Calculated properties

Formula; Space group; Case; Functional; Remark; Result
ordered CsSnCl2.5I0.5; Amm2, orthorhombic; -; r²SCAN; -; conduction-band effective mass 0.27 m₀
AlRhPd2; P4/mmm, tetragonal; -; PBEsol; without LO-TO splitting; top zone-centre optical mode 257 cm^-1
ordered Cd0.25Hg0.5Zn0.25Te0.5S0.5; Amm2, orthorhombic; -; LDA; -; Γ-point frequency of the computational cell's topmost phonon branch 267.8 cm^-1
Rh9VTi2; P-3m1, trigonal; -; HSE06; -; computed E_g 0.0 eV
YLi2SbSe4; P2/m, monoclinic; -; PET-OMAD-S (machine-learned potential); -; enthalpy of formation -1.2 eV per atom
Ba2ScAuO6; Fm-3m; -; PBEsol; -; "lowest zone-center optical phonon frequency (negative if imaginary) 102.0 cm^-1; mean high-frequency relative permittivity 6.460; directionally averaged long-wavelength refractive index 2.542; double refraction (n_e − n_o) 0.000"
Al2NbMo; P4/mmm, tetragonal; -; PET-OMat-S (machine-learned potential); -; enthalpy of formation -0.2 eV per atom
PtAg5; P-62m; -; PET-OMat-S (machine-learned potential); -; compression modulus 107 GPa
CaNaCs2F6; Fm-3m, cubic; at 6 GPa; optB88-vdW; -; lowest zone-center optical phonon frequency (negative if imaginary) 50.38 cm^-1
CsNaCrCl6; P312; -; SevenNet-0 (machine-learned potential); -; compression modulus 17 GPa
Pt3Ru6NbTa2; C2/m, monoclinic; at 6 GPa; PBEsol; -; lowest zone-center optical phonon frequency (negative if imaginary) 100.5 cm^-1
ZrTiHf2O8; Immm; -; TASK; -; computed E_g 3.5 eV
NbO2; Cm, monoclinic; -; TM; -; density of states within about 0.4 eV of the Fermi energy 0.462 states/eV per atom
CrZnO4; P2/c, monoclinic; -; PBEsol; without LO-TO splitting; top zone-centre optical mode 849 cm^-1
Ti2Lu2O7; C2/m, monoclinic; -; r²SCAN; -; "mean high-frequency relative permittivity 4.000; directionally averaged long-wavelength refractive index 2.000"
GaAl2PAs2; I-4m2; +1.2% biaxial strain in the (001) plane; HSE06; -; computed direct band gap 2.076 eV